Simulation summary

GFN1-xTB (tight binding) predicts that ZrSi5C6 (R3) (remark: doubtful) has a m_h* (harmonic average over directions) of 3.606 m0.